DFT results

We ran r2SCAN+rVV10 on LaAsSe (Pnma) and found that its reflectance at a wavelength of 450 nm is 40 %, its reflectance at a wavelength of 550 nm is 35 %, its reflectance at a wavelength of 633 nm is 35 % and its reflectance at a wavelength of 650 nm is 36 %.
When Na6VBr6Cl2 (Fm-3m) is calculated with r2SCAN+SOC, the V orbital moment for magnetization along the c axis is -0.007 Bohr magnetons and the m_orb(V) for M ∥ a is -0.007 Bohr magnetons.
When Y3Pd3InAl2 (Amm2) is calculated with DFT (r2SCAN), the main component V_zz of the EFG tensor at In is -2.86 ×10²¹ V/m², the EFG asymmetry (In) is 0.60, the magnitude of C_Q(In) is 53.4 MHz, the highest In NQR frequency is 8.63 MHz, the main component V_zz of the EFG tensor at Al is 0.41 ×10²¹ V/m² and the EFG asymmetry (Al) is 0.68.
When skutterudite cobalt triarsenide is calculated with DFT (r2SCAN), the main component V_zz of the EFG tensor at Co is -2.25 ×10²¹ V/m², the EFG asymmetry (Co) is 0.00, the magnitude of C_Q(Co) is 22.9 MHz, the highest Co NQR frequency is 4.90 MHz, the main component V_zz of the EFG tensor at As is -13.9 ×10²¹ V/m² and the EFG asymmetry (As) is 0.66.
We ran DFT (r2SCAN) on Mg6In2N (Fm-3m) and found that its bare intraband plasma frequency ħω_p is 5.37 eV, its lowest plasmon excitation energy is 12.25 eV, its negative of the ratio of the real to the imaginary part of the permittivity at 633 nm is 0.25, its solar absorptance of an opaque sample is 30 %, its luminous transmittance of a 10 nm thick film is 23 % and its mean interband ε″ (800–2500 nm) is 32.
When Sc4AgAu3 (R-3m) is calculated with DFT (r2SCAN), the shear modulus is 39.8 GPa, the E is 106 GPa, the Poisson ratio (ν) is 0.34, the density is 9.35 g/cm³, the hydrostatic bulk modulus is 108 GPa and the universal anisotropic index is 0.41.
We ran DFT (r2SCAN) on Chevrel-phase SrMo6Se8 and found that its L* is 69, its CIELAB a* is -5, its CIE 1976 b* coordinate is 0.00 and its CIE 1976 a,b chroma is 5.
When Sr3TeO4I2 (Amm2) is calculated with r2SCAN shifted to the HSE06 gap, the E_onset (direct absorption, α = 1/μm) is 4.63 eV, the theoretical E_onset − E_g is 0.38 eV, the E_onset (direct absorption, α = 10/μm) is 5.15 eV, the direct-transition absorption coefficient α(589 nm) is 0.00 per μm and the ideal solar cell efficiency η (thickness L = 0.5 μm, direct absorption) is 0.0 %.
When KBiCu2Cl6 (R-3) is calculated with r2SCAN+rVV10, the E_hull is 62 meV per atom, the energy of cohesion is 3.13 eV per atom, the density is 3.56 g/cm³ and the SOC-corrected formation energy is -1.133 eV per atom.
When KInUCl6 (P-31c) is calculated with r2SCAN+U, the ab-plane hole mass is 3.3 mₑ and the m_h* (∥ c) is 33 mₑ.
When CrSbO4 (Cmmm) is calculated with hybrid DFT (HSE06), the theoretical min. direct gap is 3.07 eV and the theoretical electronic band gap E_g with SOC included is 2.98 eV.
We ran DFT (r2SCAN) on C14 TaFe2 and found that its atomic volume is 13.5 Å³/atom.
We ran DFT (r2SCAN) on MnGaAl (P42/mmc) and found that its magnetic moment per atom is 0.00 μB/atom.
We ran DFT (r2SCAN) on Nd3Si2S8I (C2/c) and found that its shear modulus is 24.1 GPa, its E is 62.9 GPa, its Poisson ratio (ν) is 0.30, its density is 4.29 g/cm³, its hydrostatic bulk modulus is 52.2 GPa and its universal anisotropic index is 0.73. Experimentally, it has a density of 4.405 g/cm³ (single crystal, calculated from the X-ray cell).
When Ti2Nb2Mo3 (C2/m) is calculated with DFT (r2SCAN), the density of states at the Fermi energy is 0.96 per eV per atom.
We ran r2SCAN+rVV10 on C22H16Cl2N6O4 (P-1) and found that its electron mass parallel to the a-axis is 6.8 mₑ.
We ran DFT (r2SCAN) on CaCuP (P63/mmc) and found that its density of states at the Fermi energy is 0.037 per eV per atom.
We ran r2SCAN+rVV10 on LaAt2Br (Cmcm) and found that its 5d-projected electron count per La site in the occupied bands is 1.8, its 4f-projected electron count per La site in the occupied bands is 0.2, its mean energy of the filled lanthanum 4f states measured from the valence band edge is -1.40 eV, its 6p-projected electron count per At site in the occupied bands is 5.2, its mean energy of the filled astatine 6p states measured from the valence band edge is -1.63 eV and its 4p-projected electron count per Br site in the occupied bands is 5.4.
We ran DFT (r2SCAN) on Cu10Mn2Sb4S13 (I-42m) and found that its ab-plane hole mass is 1.8 mₑ and its m_h* (∥ c) is 2.8 mₑ.
We ran r2SCAN+U on rock salt manganese monoxide and found that its magnetic moment per atom is 0.00 μB/atom.
When Mn6AlGe (P4/mmm) is calculated with DFT (r2SCAN), the magnitude of C_Q(Ge) is 12.4 MHz and the highest Ge NQR frequency is 2.04 MHz.
We ran r2SCAN+rVV10 on Y8CTe3S3 (R-3m) and found that its bare intraband plasma frequency ħω_p is 2.56 eV, its minimum unscreened plasma energy over polarizations is 1.34 eV, its lowest plasmon excitation energy is 16.28 eV, its solar absorptance of an opaque sample is 55 %, its luminous transmittance of a 10 nm thick film is 46 % and its spectral width of the indefinite-permittivity range is 0.00 eV.
We ran hybrid DFT (HSE06) on AuNb4Te8 (R-3m) and found that its magnitude of the largest Nb magnetic moment within atomic spheres is 0.41 Bohr magnetons.
When BaZn2Sn2 (I4/mmm) is calculated with DFT (r2SCAN), the ε″ (interband, 0.5 eV) is 21, the ε″ (interband, 0.75 eV) is 17, the ε″ (interband, 1 eV) is 18, the ε″ (interband, 1.25 eV) is 24, the ε″ (interband, 1.5 eV) is 28 and the ε″ (interband, 2 eV) is 24.